Calculated properties

Compound, Symmetry, System, Theory, Result
TaReB, Fmmm, -, WC, DOS within ~0.2 eV of E_F 0.594 states/eV per atom
Pd₂NiGa, Pmm2, -, DFT-PBEsol, DOS within ~0.2 eV of E_F 0.753 states/eV per atom; average Fermi velocity 2.723 10⁵ m/s
Zr₂CrB₂, P4/mbm, on the lattice of Nb2CrB2, DFT-r2SCAN, DOS within ~0.2 eV of E_F 0.532 states/eV per atom; spin polarization near the Fermi level -43.50 %; max. atomic spin moment m_s 1.530 μB
AuFeSe₂, R3m, -, revPBE, DOS within ~0.2 eV of E_F 1.038 states/eV per atom; average Fermi velocity 1.987 10⁵ m/s; spin polarization near the Fermi level -47.50 %; max. atomic spin moment m_s 3.209 μB